First-principles data

[SevenNet-0 (machine-learned potential)] HfTi2VS8 (Pmmm), -2% biaxial strain in the (100) plane: mean atomic volume = 20 Å³ per atom
[PBEsol] AlHf2NbO8 (Cmm2): harmonic mean of the directional hole effective masses = 1.932 mₑ